Simulation summary

| Formula | Method | Remark | Computed band gap energy by the Tauc method [eV] | Real part of the refractive index at 633 nm |
|---|---|---|---|---|
| amorphous Si$_{0.69}$La$_{0.31}$O$_{1.23}$N$_{0.41}$ | r²SCAN+U with HSE06's shift | a learned potential made the glass | 4.951 | 1.833 |